First-principles data

Calculations on an O vacancy with added F near the interface of SiO2 on the polar faces of GaN (1.4 Å into the amorphous SiO2 from interface 2, the N face, (000-1), of GaN against SiO2) with r2SCAN (remark: one site in one model; not checked against measurements) yield a binding energy of F referenced to interstitial F (4.2 Å into the amorphous SiO2), Fermi energy at the CBM of GaN, positive = bound of 0.76 eV.